Within r²SCAN, Ba1 Fe2 Se4 (I4/m) is found to have a mass density of 5.14 g/cm3, an E<sub>hull</sub> (compound itself excluded from the hull) of -80 meV/atom and a cohesive energy per atom of 4.09 eV per atom.